[transition-state theory on ωB97M-V//r2SCAN+rVV10] hydroxylated m-HfO2(-111) (2.3 terminal OH/nm², 2.3 bridging OH/nm²), HfCl4 adsorbed on a full inhibitor layer of butanethiol (bound by BuSH + OH* → C4H9S* + H2O; 3.8 per nm²), less one molecule per cell,, 1.31 nm² cell (remark: not checked against measurements; with estimated vibrations): Arrhenius activation energy of molecular desorption (250 °C) = 2.13 eV, log10 of the rate constant of molecular desorption in s⁻¹ (150 °C) = -7.0, log10 of the rate constant of molecular desorption in s⁻¹ (250 °C) = -2.1, log10 of the rate constant of molecular desorption in s⁻¹ (350 °C) = 1.2
[transition-state theory on r2SCAN+rVV10] TiN(111) surface with a full O monolayer at bulk-continuation N sites, one in three O present as O-H, tricarbonyl(trimethylenemethane)ruthenium adsorbed on a full inhibitor layer of 3-hexyne (bound by hexyne + H* → C6H11*; 3.1 per nm²), 1.62 nm² cell, gas at 10 Pa (remark: not checked against measurements; with estimated vibrations): log10 of the equilibrium fractional coverage by the intact molecule, ignoring reactions (250 °C) = -10.2